Compound  Space group  System  Theory  Result
Y2AsN  No. 123  -  WC  lowest optical phonon at the zone centre (negative if imaginary) -174.1 cm⁻¹
Cs2NaCdF6  Fm-3m  +1.2% biaxial strain in the (001) plane  HSE  lowest optical phonon at the zone centre (negative if imaginary) 66.54 cm⁻¹
Sr3Ba3Te2Se4  No. 5  -  GGA-PBEsol  lowest optical phonon at the zone centre (negative if imaginary) 59.08 cm⁻¹; mean electronic relative permittivity 5.756; long-wavelength refractive index (mean over directions) 2.399
NaCuC2  P4/mmm  +0.5% uniaxial strain along [100]  GGA-PBEsol  lowest optical phonon at the zone centre (negative if imaginary) 93.25 cm⁻¹
RbLi2Bi  R3m  -  PET-OMat-S (machine-learned potential)  lowest optical phonon at the zone centre (negative if imaginary) 32.42 cm⁻¹
OsC4O4  No. 72  -  r2SCAN+rVV10  lowest optical phonon at the zone centre (negative if imaginary) 37.00 cm⁻¹
ZrGa2-type Al2Ti  -  -3% biaxial strain in the (100) plane  r²SCAN  lowest optical phonon at the zone centre (negative if imaginary) 222.0 cm⁻¹
Ba2Sr2P2O  I4/mmm  -1% biaxial strain in the (001) plane  HSE  lowest optical phonon at the zone centre (negative if imaginary) 58.82 cm⁻¹
TiSi2S6  No. 162  -  vdW-DF2  lowest optical phonon at the zone centre (negative if imaginary) 55.12 cm⁻¹
ordered Zr0.5Ti0.5Si  No. 38  -  HSE  lowest optical phonon at the zone centre (negative if imaginary) 178.2 cm⁻¹
SnHgCuNaSe4  No. 82  +2.4% biaxial strain in the (110) plane  SevenNet-0 (machine-learned potential)  lowest optical phonon at the zone centre (negative if imaginary) 30.54 cm⁻¹
In2S2Se  No. 166  -  r2SCAN+D3(BJ)  lowest optical phonon at the zone centre (negative if imaginary) -50.40 cm⁻¹